First-principles data

formula	system	functional	remark	result
TiN(111) surface with 1 ML of F at the lattice positions of the next N layer	reaction F* + Hf(NMe2)4 → NMe2* + HfF(NMe2)3 (Hf(NMe2)4 = tetrakis(dimethylamido)hafnium), surface cell area 0.93 nm²	r2SCAN+rVV10	not checked against measurements; the product isn't quite the equation's	overall reaction energy, separated reactants to separated products 0.45 eV
pristine Cu(111)	reaction Ru(chd)(CO)3 → Ru(chd)(CO)2* + CO* (Ru(chd)(CO)3 = tricarbonyl(1,3-cyclohexadiene)ruthenium) at a full inhibitor layer of aniline (bound by aniline → C6H6N* + ½ H2; 5.4 per nm²), less one molecule per cell,, in-plane cell area 1.48 nm², pressure of the gas 10 Pa	transition-state theory on optB88-vdW//r2SCAN+rVV10	not checked against measurements; from a constrained structure, not a true saddle; the final products' energy is unknown; with estimated vibrations	log10 of the site-normalized net reaction rate in s⁻¹ at 150 °C, with competing channels neglected -28.5; log10 of the site-normalized net reaction rate in s⁻¹ at 250 °C, with competing channels neglected -23.4; log10 of the site-normalized net reaction rate in s⁻¹ at 350 °C, with competing channels neglected -19.9
OH-terminated amorphous HfO2 (6.7 OH nm⁻²)	reaction Mo(PhEt)2 → Mo(PhEt)* + PhEt (Mo(PhEt)2 = bis(ethylbenzene)molybdenum), surface cell area 1.19 nm²	rev-vdW-DF2//r2SCAN+rVV10	r2SCAN+rVV10 missed its lab check on barriers; a lower path may exist; an approximate top, which may be no true saddle; crowded by its periodic images; its electronic state is in doubt; one patch of a glass that a learned potential made; the saddle covers only part of the step	transition-state energy relative to the adsorbed state 2.25 eV; ΔE_TS (vs. separated reactants) 1.09 eV
pristine Ru(0001)	tricarbonyl(trimethylenemethane)ruthenium adsorbed on a full inhibitor layer of butylsilane (bound by SiH3(nBu) → SiC4H10* + H2; 6.3 per nm²), less one molecule per cell,, in-plane cell area 1.57 nm², pressure of the gas 10 Pa	transition-state theory on rev-vdW-DF2//r2SCAN+rVV10	not checked against measurements; the reference layer relaxed to a lower form; with estimated vibrations	common logarithm of the fraction of sites occupied by the intact molecule at equilibrium at 250 °C, disregarding reactions -10.9